r²SCAN gives tetragonal U$_{2}$N$_{2}$Te [I4/mmm] a near-Fermi-level density of states (DOS, window half-width ≈ 0.2 eV) of 0.737 states/eV per atom, a spin polarization near the Fermi level of 100 % and a highest spin moment of any atom of 1.594 Bohr magnetons. r²SCAN predicts that tetragonal Ir<sub>8</sub>Pd (0 0 1) [I4/mmm, #139] (5.7 Å film) (remark: doubtful) has a near-Fermi-level density of states (DOS, window half-width ≈ 0.2 eV) of 1.362 states/eV per atom. r²SCAN predicts that a two-dimensional (2D) nanosheet of 1T-niobium ditelluride (1 layer) has a near-Fermi-level density of states (DOS, window half-width ≈ 0.2 eV) of 0.718 states/eV per atom. rev-vdW-DF2 gives orthorhombic Ba<sub>2</sub>LaO<sub>3</sub> [Immm, #71] a near-Fermi-level density of states (DOS, window half-width ≈ 0.2 eV) of 0.276 states/eV per atom. vdW-DF predicts that rhombohedral IrNi (10-10) [R-3m, #166] (6.1 Å film) has a near-Fermi-level density of states (DOS, window half-width ≈ 0.2 eV) of 1.720 states/eV per atom. HSE06 gives a (110)-oriented film of BaCa<sub>2</sub>Mg (about 12 Å thick (on the ordered crystal's own axes), with Li for the outermost Ca) (remark: doubtful) a near-Fermi-level density of states (DOS, window half-width ≈ 0.2 eV) of 0.689 states/eV per atom. N12 gives hexagonal AsLaPt [P-6m2, #187] a near-Fermi-level density of states (DOS, window half-width ≈ 0.2 eV) of 0.371 states/eV per atom and an average Fermi velocity of 3.409 10⁵ m/s. LDA predicts that orthorhombic trinickel aluminide [Pmmn, #59] has a near-Fermi-level density of states (DOS, window half-width ≈ 0.2 eV) of 1.224 states/eV per atom. r²SCAN+SOC gives rhombohedral Ba<sub>2</sub>CaSr [R3m, #160] a near-Fermi-level density of states (DOS, window half-width ≈ 0.2 eV) of 1.321 states/eV per atom and an average Fermi velocity of 2.367 10⁵ m/s. r²SCAN gives a (10-10)-oriented film of PdPt<sub>2</sub>Sr<sub>6</sub> (about 13 Å thick (on the ordered crystal's own axes)) (remark: doubtful) a near-Fermi-level density of states (DOS, window half-width ≈ 0.2 eV) of 0.415 states/eV per atom. HSE06 gives the (110) surface of IrRh4Al5 [P4/mmm] (8.4 Å film) a near-Fermi-level density of states (DOS, window half-width ≈ 0.2 eV) of 0.274 states/eV per atom. GGA-PBEsol gives a (10-11) film of IrRh2In4 (about 8 Å thick (on the ordered crystal's own axes), with Ga for the outermost In) a near-Fermi-level density of states (DOS, window half-width ≈ 0.2 eV) of 0.516 states/eV per atom.